First-principles data

Crystal & Symmetry & Case & Functional & Remark & Result \\
\hline
hydroxylated monoclinic HfO2(001), with 7.6 bridging OH per nm² & - & reaction O-H* + SiMe3(NMe2) → O-SiMe3* + HNMe2 (first ligand exchange), 1.06 nm² cell & RPBE//r2SCAN+rVV10 & not checked against measurements & binding energy before reaction (negative if bound) 0.21 eV; energy of reaction between isolated reactants and isolated products -0.33 eV; reaction energy ΔE, separated reactants → adsorbed products (before desorption) -0.11 eV; desorption energy of the gas-phase product -0.23 eV \\
SiF3CH3 adsorbate on PtSi(011) with Si termination, indexed with axes b < a < c & - & - & r2SCAN+rVV10//rev-vdW-DF2 & the same calculation in rev-vdW-DF2 missed its lab check & chemisorption or physisorption energy (negative if bound) -0.34 eV; formation energy ΔEf with respect to gaseous CH4, SiH4, HF and H2 -4.46 eV \\
tetragonal Pt2Si (platinum silicide) & No. 139 & Si_i & PBEsol & not checked against measurements & effective defect formation energy in the stoichiometric compound at 300 °C 2.73 eV \\
amorphous InGaZnO4 cooled from the melt at 270 K/ps & - & O atom (bonded to 2 In, 1 Ga and 1 Zn; 2.69 Å from the defect) at an O vacancy holding one H (charge +1; as H on metal; the missing O was bonded to 2 In and 1 Ga; nearest metals Ga at 1.5 Å, In at 2.2 Å, In at 2.7 Å, Ga at 3.5 Å and Ga at 3.6 Å) & r2SCAN & such values missed their lab check; a learned potential made the glass & ¹⁷O QCC (C_Q) 4.27 MHz; quadrupolar asymmetry 0.53 \\
Hf(NH)Br2* → Hf(NH)Br* + Br* on Hf/N-terminated HfN(100) & - & - & optB88-vdW//rev-vdW-DF2 & this method puts whole depositions too far uphill; the program warned about an electronic state & reaction energy at infinite separation of the adsorbed species -0.09 eV \\
aqueous cleavage of the Ge-O bond of GeH(GeH3)2-OH (a cluster model of germanium) by H2O2 (keeping its O-O bond) & - & 3 further explicit waters, etchant at 1 mol/L, associative path & PBE0-D3(BJ)/SMD//B3LYP-D4 & this method missed its lab check & overall free-energy barrier ΔG‡ (25 °C, largest climb from the reactants or any earlier minimum) 92.4 kJ/mol; log₁₀(k_TST/s⁻¹) per bond (25 °C, [etchant] = 1 M) -3.4 \\
Si & - & Va_Si-Se_Si, charge +1, spin 1/2, about Cs symmetry, nucleus: Si with 4 Si at 2.35 to 2.36 Å, 5.89 Å from the atom with the most spin & PBEsol on HSE06 geometries & - & Voronoi spin population of the atom 0.014 electrons \\
a-Ta2O5 (4.7 OH/nm²) & - & reaction O-H* + MoCl5 → O-MoCl4* + HCl at a full inhibitor layer of (dimethylamino)trimethylsilane (bound by SiMe3(NMe2) + H* → SiC3H9* + C2H7N; 3.9 per nm²), 1.27 nm² cell, gas at 10 Pa & transition-state theory on r2SCAN+rVV10 & not checked against measurements; a surface atom is drawn up, over an unknown barrier; from a constrained structure, not a true saddle; one patch of a glass that a learned potential made; the slab has a lower form; with estimated vibrations & base-10 logarithm of the Arrhenius A factor for reaction from the adsorbed precursor state in s⁻¹ at 400 °C 12.4; common logarithm of the forward reaction rate coefficient (per second, from the adsorbed state) at 400 °C -18.5 \\